DFT results

[r2SCAN] cesium strontium trifluoride (CsSrF3) (space group R-3c, No. 167): D_calc = 4.297 g/cm3, ⟨d_NN⟩ = 2.530 Å, lattice parameter a = 6.746 Å, unit-cell edge length c = 16.33 Å, mean distance between the strontium site and the 6 closest atoms = 2.394 Å
[r2SCAN+rVV10] K2CrO2 (space group P-3m1, No. 164): near-Fermi-level density of states (DOS, window half-width ≈ 0.2 eV) = 0.155 states/eV per atom, near-E_F spin polarization = 0.91 %, max. atomic spin moment m_s = 2.668 μB
[PET-OMat-S (machine-learned potential)] NbPd2 (space group Immm, No. 71): formation energy per atom = -0.4 eV per atom
[PBEsol] Ti2ZnGe3 (space group Amm2, No. 38), -1% (100) biaxial strain: mean atomic volume = 15 Å³ per atom
[HISS] MgScGe2 (space group P4/mmm) (remark: doubtful): average v_F = 8.367 10⁵ m/s
[r2SCAN] ordered Sn0.2Si0.8C (space group I-4m2, No. 119): lowest optical phonon frequency at Γ (imaginary shown as negative) = 145.3 cm⁻¹, average κ_L at 300 K = 157.6 W/(m K), basal-plane (⊥ c) lattice thermal conductivity at T = 300 K = 195.8 W/(m K), Tr(κ_L)/3 at 300 K with zero isotopic mass variance = 193.8 W/(m K)
[r2SCAN] CsRbN3I (space group P4212): maximum zone-centre vibrational frequency of the computational cell = 2100 cm⁻¹, excess enthalpy over a mechanical mixture of P4/mbm Rb2N3I and P4/mbm Cs2N3I = 6.673 meV per atom
[r2SCAN] YAP (yttrium monoaluminate), -2.4% biaxial (001) strain at constant perpendicular cell length: ⟨d_NN⟩ = 1.940 Å, shortest Y–neighbor distance in the first coordination shell = 2.233 Å, longest Y–neighbour distance in the first coordination sphere = 2.540 Å